Calculated properties

Compound  Symmetry  Case  Functional  Remark  Isotropic ¹¹⁹Sn hyperfine coupling constant A_iso [MHz]  Anisotropic ¹¹⁹Sn hyperfine coupling constant b (A∥ = a + 2b) [MHz]
rutile SnO2  P42/mnm  Ni_Sn, charge -2, spin 1, about D2h symmetry, nucleus: Sn with 6 O at 1.99 to 2.09 Å, 3.67 Å from the atom with the most spin, mean of 4 alike  HSE06 hybrid DFT  the isotropic part lacks core polarization  -22.6  -1.39